Calculated properties

When C on O's site next to La on Hf's site in HfO2 (Pca21) (charge +1, at a 4-fold site of O, C1 symmetry, local vibrational mode: the only one) is calculated with DFT-r2SCAN (remark: its lab check passed, but had no case like this), the harmonic isotope shift ν(¹³C) − ν(¹²C) for substitution of the defect C atom is -21.9 cm-1.
When the band of the torsion of OH bonded to Si (mixed with the rock of CH3 bonded to C; the higher in wavenumber of 2 such; one mode per cell) at the reacting site after the step O-H* + SiMe3(NEt2) → O-SiMe2(NEt2)* + CH4 on hydroxylated α-cristobalite SiO<sub>2</sub>(101) (single silanols, 4.9 OH/nm²) (1.6 nm² per periodic cell) is calculated with rev-vdW-DF2 (remark: such values missed their lab check in r2SCAN+rVV10; the product may have lower forms), the ν̃_harm is 1020 cm-1.